Computed values

| crystal | space group | system | theory | remark | result |
|---|---|---|---|---|---|
| YInGa2Al2N6 | Cm | - | DFT (LDA) | - | ΔE_f -1.07 eV atom⁻¹ |
| RbLuSe2 | R-3m | - | hybrid DFT (HSE06) | - | calculated minimum vertical band gap 3.543 eV |
| BaSr2Ti2SnO9 | P3m1 | - | rSCAN | - | m_e* 1.35 m₀ |
| Ti2GaP3 | P-6m2 | - | DFT (r2SCAN) | - | ΔE_f -0.73 eV atom⁻¹ |
| Ti3Hf3N8 | Imm2 | - | DFT-PBE | - | ΔE_f -1.42 eV atom⁻¹ |
| Ge3Si | P3m1 | +0.75% biaxial strain in the (0001) plane | PET-OMat-S (machine-learned potential) | - | strain energy E_s 1.263 meV/atom; average in-plane normal stress (+ tensile, − compressive) 1.163 GPa |
| LiAg2Ge | Fm-3m | - | LDA (VWN) | - | density of states within about 0.2 eV of the Fermi energy 0.245 states/eV per atom; ⟨v_F⟩ 10.14 10⁵ m/s |
| Ge2Ga2S5 | P-3m1 | - | MS2 | doubtful: it includes the strain energy of another functional's geometry | ΔE_f -0.41 eV atom⁻¹ |
| ZrTiN2 | P2/m | +2.4% uniaxial strain along [001] | DFT-PBEsol | - | unit-cell parameter a 5.348 Å; unit-cell edge length b 3.081 Å; c lattice constant 10.55 Å; density 6.484 g/cm3; mean nearest-neighbour distance 2.171 Å; minimum distance from Ti to its nearest neighbors 2.118 Å |
| In4Se3S | R3m | at 4 GPa | PBE+D3(BJ) | - | m_e* 0.08 m₀ |
| Ba2SnTiO6 | P4/mmm | started as Pmm2 | DFT-PBE | - | total energy with respect to the P4/mmm structure 0.03 meV/atom |
| PtAu | R-3m | +1.6% biaxial strain in the (0001) plane | DFT-PBE | - | density of states within about 0.2 eV of the Fermi energy 0.668 states/eV per atom; ⟨v_F⟩ 5.640 10⁵ m/s; strain energy E_s 6.740 meV/atom; average in-plane normal stress (+ tensile, − compressive) 3.491 GPa |
| TiTaS4 | P-3m1 | - | r2SCAN+rVV10 | - | density of states within about 0.2 eV of the Fermi energy 0.351 states/eV per atom |
| PbAl2S4 | Cccm | +1% biaxial strain in the (001) plane | DFT (LDA) | - | hole eff. mass (directional harmonic avg.) 0.740 m₀ |
| Cu2InAlO4 | C2/m | - | DFT (r2SCAN) | - | ΔE_f -1.78 eV atom⁻¹ |
| WReS4 | P-6m2 | - | DFT-PBEsol | - | density of states within about 0.2 eV of the Fermi energy 0.620 states/eV per atom; maximum local spin moment 0.000 μB |